reaction Mo(cyclo[CCHCHCHCHCH])(C6H6)* → Mo(C6H6)* + cyclo[CCHCHCHCHCH]* on Si-terminated hexagonal MoSi2(10-11); harmonic transition-state theory on r2SCAN+rVV10//rev-vdW-DF2 (remark: the same calculation in rev-vdW-DF2 missed its lab check on barriers); log10 of the forward rate constant in s⁻¹ (200 °C) 12.1; log10 of the forward rate constant in s⁻¹ (300 °C) 12.2; log10 of the forward rate constant in s⁻¹ (400 °C) 12.3; log10 of the backward rate constant in s⁻¹ (300 °C, per site at unit coverages) 5.1
Al8Mo3 (C2/m, monoclinic); r2SCAN with spin–orbit coupling + Boltzmann transport (remark: the same calculation in r2SCAN missed its lab check; it has a gap in HSE06, so may be no metal); phonon-limited resistivity at 673 K (xx, along a) 292 μΩ cm; phonon-limited resistivity at 673 K (yy, along b) 665 μΩ cm; phonon-limited resistivity at 673 K (zz) 301 μΩ cm; phonon-limited resistivity at 673 K (xz) -75.9 μΩ cm; phonon-limited resistivity at 673 K (averaged over directions) 344 μΩ cm
low-density a-InGaZnO4 (ρ = 5.24 g/cm³), Zn atom (bonded to 4 O at 1.93 to 1.98 Å), defect-free, melt-quenched sample 8; r²SCAN (remark: such values missed their lab check; a learned potential made the glass); quadrupole coupling C_Q of ⁶⁷Zn 22.2 MHz; field-gradient asymmetry η 0.34
Si0.5Ge0.5(100)-(2×1) with one H per dimer atom, after substituting F for 1.6 H per nm², 1.23 nm² slab cell; r2SCAN+rVV10 (remark: from a provisional projection; one random arrangement of the alloy); mean F-Si ICOHP (added F bonded to 1 Si) -8.04 eV; mean F-Si bond order ICOBI (added F bonded to 1 Si) 0.66
alpha-quartz SiO2, P_{Si}-V_{O} associate, total magnetization (μB): 0 for q = +3, 1 for q = +2, metastable minimum for q = +2; DD-r2SCAN (remark: it has rearranged away from the named sites; the pair isn't bound at some charges; an unsure charge correction; such values missed their lab check); vertical emission energy if radiative (electron capture at charge +3) 3.10 eV; vertical photoionization energy (electron release from charge +2) 7.94 eV; vertical emission energy if radiative (hole capture at charge +2) 2.64 eV; vertical photoionization energy (hole release from charge +3) 7.48 eV
ZB Zn0.67Mg0.33O containing yttrium dopants on 8.33% of cation sites and compensating cation vacancies at a site fraction of 4.17%, fully relaxed Zn26Mg16Y4O48 supercell, one special quasi-random structure; r²SCAN (remark: not checked against measurements); lattice constant a 4.588 Å
the gas-phase reaction BiH2(OEt) → BiH3 + MeCHO; transition-state theory on CCSD(T)//PBE0-D3(BJ) (remark: not checked against measurements); log10 of the high-pressure rate constant in s⁻¹ (200 °C) -9.7; log10 of the high-pressure rate constant in s⁻¹ (300 °C) -5.6; log10 of the high-pressure rate constant in s⁻¹ (400 °C) -2.7
RuAl (Pm-3m, cubic), shear plane (123), shear direction [-1-11], remaining stresses zero; r²SCAN; lowest phonon frequency (over a small supercell's wavevectors without the translations, negative if imaginary, at 14% shear strain) 2.39 THz; lowest phonon frequency (over a small supercell's wavevectors without the translations, negative if imaginary, at 17.5% shear strain) 1.59 THz
amorphous HfO2 with 6.7 OH per nm², reaction O-H* + HfCp(NMe2)3 → O-Hf(NMe2)3* + CpH (HfCp(NMe2)3 = (cyclopentadienyl)tris(dimethylamido)hafnium), 1.19 nm² cell, gas at 10 Pa; transition-state theory on ωB97M-V//r2SCAN+rVV10 (remark: r2SCAN+rVV10 missed its lab check on sticking probabilities; a higher saddle may lie on the way; crowded by its periodic images; includes a rearrangement of the surface; one patch of a glass that a learned potential made; other bonds change too; with estimated vibrations); log10 of the net rate per site in s⁻¹, ignoring competing reactions (150 °C) -5.0; log10 of the net rate per site in s⁻¹, ignoring competing reactions (250 °C) -4.0; log10 of the net rate per site in s⁻¹, ignoring competing reactions (350 °C) -4.5; log10 of the net rate per site in s⁻¹, ignoring competing reactions (450 °C) -4.9
the reaction SiH3N(C(CH3)(NCH3))(CH3)* → Me-amd* + SiH3* on Ni-terminated δ-Ni2Si(100) (axes b < a < c), Me-amd: N,N'-dimethylacetamidinate; optB88-vdW//rev-vdW-DF2 (remark: not checked against measurements); reaction energy (each species adsorbed separately) -0.28 eV
free-standing monolayer 1T-HfS2; HSE; theoretical band gap 2.18 eV
surface reaction CH3OH(ads) + O(ads) → CH3O(ads) + OH(ads) on Ru(0001); RPBE//rev-vdW-DF2 (remark: not checked against measurements); reaction energy (each species adsorbed separately) 0.21 eV
sublimation 1/2 Zn2(C7H14NS2)4(s) → ZnC14H28N2S4(g) (C7H14NS2 has SMILES CCCCCCNC(=S)[S-]), molecular solid, P-1, 1 f.u. per primitive cell; r2SCAN+rVV10//rev-vdW-DF2 (remark: the same calculation in rev-vdW-DF2 missed its lab check on differences between like compounds); static sublimation energy (no vibrations) 227.8 kJ/mol; sublimation enthalpy at 298 K (estimated as the static energy minus 2RT) 222.9 kJ/mol
hydroxylated cubic bixbyite In2O3(111) (3.4 bridging OH/nm²), N atom (in C9H24HfN3; bonded to 2 C and Hf) of the adsorbed product of the step O-H* + Hf(NEtMe)4 → O-Hf(NEtMe)3* + HNEtMe, at a coverage of 0.56/nm²; HSE06 ΔSCF on r2SCAN+rVV10 geometries (remark: not checked against measurements; the product may have lower forms); core-level N 1s binding-energy shift (relative to N bonded to 2 C and Hf in gaseous Hf(NEtMe)4) -1.52 eV
gaseous IF3, name: iodine trifluoride; B2GP-PLYP-D3(BJ)//ωB97X-D3(BJ) (remark: not checked against measurements); vertical ionization energy 11.21 eV; adiabatic ionization energy 11.10 eV; vertical electron affinity 1.32 eV; adiabatic electron affinity 2.70 eV; anion vertical detachment energy 3.87 eV
Ni3Si (Pm-3m), off-center N on Si's site; PBEsol + defect scattering theory (remark: not checked against measurements; another form has nearly the same energy); residual resistivity in the dilute limit 56.9 μΩ cm per at.%
Al(C2H5)2 adsorbed on Al-terminated Al3Ta(110); rev-vdW-DF2; shortest bond from adsorbate Al to surface Ta 2.86 Å; shortest bond from adsorbate Al to surface Al 3.02 Å; Al-C bond length within the adsorbate 2.01 Å; C-C bond length within the adsorbate 1.54 Å
layered hexagonal (held flat) Al0.75Sc0.25N with Gd on 4.17% of the cation sites, stress-free, one quasi-random Al34Sc12Gd2N48 cell; HSE06 on r2SCAN+rVV10 geometries (remark: not checked against measurements; 4f levels left out); highest filled level relative to the wurtzite phase's (aligned at the anions) 1.28 eV; lowest empty level relative to the wurtzite phase's (aligned at the anions) -0.42 eV
GaP (F-43m), C on P's site at the antiphase boundary on (110), after sliding sideways from the ideal structure, charge -1; r2SCAN (VASP); Bader charge of C (on the site nearest the fault plane) -1.3 e; shortest C-P distance (on the site nearest the fault plane) 1.874 Å; displacement of C off its site (on the site nearest the fault plane) 0.05 Å; Bader charge of C (far from the fault) -1.3 e; shortest C-Ga distance (far from the fault) 2.040 Å; displacement of C off its site (far from the fault) 0.01 Å
a single Cu adatom at a B step (with a triangular microfacet), with Mg in every second site of its edge, of Cu(111); transition-state theory on r2SCAN+rVV10 (remark: this method missed its lab check on barriers; the adatom is metastable, as it's lower once it enters or rearranges the surface; the added element's arrangement is assumed); rate per path of descending the step by a hop (25 °C) 11 s⁻¹; rate per path of descending the step by a hop (100 °C) 2600 s⁻¹; rate per path of descending the step by a hop (250 °C) 1.3e+06 s⁻¹; rate per path of descending the step by a hop (400 °C) 4.2e+07 s⁻¹
pristine TiN(100), reaction [C4H10O3P]* + Mo(cht)(CO)3 → [C4H10O3P]Mo(cht)(CO)2* + CO (Mo(cht)(CO)3 = tricarbonyl(cycloheptatriene)molybdenum) at a full inhibitor layer of butylphosphonic acid (bound by BuPO3H2 → PC4H10O3* + ½ H2; 5.6 per nm²), 1.78 nm² surface unit cell, gas-phase pressure of 10 Pa; transition-state theory on r2SCAN+rVV10 (remark: not checked against measurements; a structure isn't fully relaxed; from a constrained structure, not a true saddle; with estimated vibrations); log10 of the prefactor of the reaction from the adsorbed state in s⁻¹ (250 °C) 10.8; log10 of the rate constant of the reaction from the adsorbed state in s⁻¹ (250 °C) -79.7
gas-phase ligand exchange Ru(EtCp)2 + Al(CH3)3 → Ru(EtCp)(CH3) + Al(EtCp)(CH3)2; ωB97M-V//ωB97X-D3(BJ) (remark: not checked against measurements); reaction enthalpy at 298 K 300.9 kJ/mol; Gibbs energy of reaction at 100 °C and 1 bar 286.8 kJ/mol; Gibbs energy of reaction at 200 °C and 1 bar 282.5 kJ/mol; Gibbs energy of reaction at 300 °C and 1 bar 278.0 kJ/mol; Gibbs energy of reaction at 400 °C and 1 bar 273.5 kJ/mol
an extra Ir atom in amorphous Si3N4, mean over cells' lowest sites; HSE06 on r2SCAN geometries (remark: not checked against measurements; a learned potential made the glass; the guest binds to a flaw of the glass in some cells); transition level above valence band (+2/+1) 0.71 eV; transition level above valence band (+1/-1) 1.77 eV
SiC (P6_3mc, hexagonal), Si primary knock-on atom (PKA), one simulation of a 24.8 eV primary knock-on atom with 4 bonds to carbon on one of the crystallographically distinct 4H sites, supercell of 192 atoms at 0 K, launched in the [0 1 -1 0.21] direction, 68° from head-on to a bonded atom, along a line missing the silicon atom 2.6 Å ahead by 1.7 Å; r2SCAN molecular dynamics; potential energy over the perfect crystal's (at 38.89 fs) 19.46 eV; potential energy over the perfect crystal's (at 54.76 fs) 21.43 eV; potential energy over the perfect crystal's (at 84.01 fs) 18.94 eV; potential energy over the perfect crystal's (at 123 fs) 18.91 eV; potential energy over the perfect crystal's (at 184.73 fs) 17.65 eV; potential energy over the perfect crystal's (at 275.7 fs) 16.62 eV